Q: What does DFT (PBEsol) give for O interstitial in an O-enriched TiN(111)/a-HfO2/TiN(111) stack (+5.2 O/nm²) (1.3 Å from the outermost atomic plane of the electrode at interface 2, 8.6×10¹³ cm⁻²) (remark: one site in one model; the defect moves or rebonds away from this site)?
A: The number of electrons the electrode gains from the defect, from Bader analysis is 0.05 and the QTAIM atomic charge of O is -1.34 e.

Task: estimate the r2SCAN meta-GGA result for N substituting for O in an orthorhombic Hf0.5Zr0.5O2 stack between TiN(111) electrodes with 5.6 nm⁻² excess O (interface 1, 1.5 Å from the electrode's outermost plane, site bonded to 2 Hf and 3 Ti, 6.3×10¹³ /cm²) (remark: one site in one model).
Answer: number of electrons the electrode gains from the defect, from Bader analysis -0.38, shortest bond length of the N atom, to Ti 2.08 Å and QTAIM atomic charge of N -1.84 e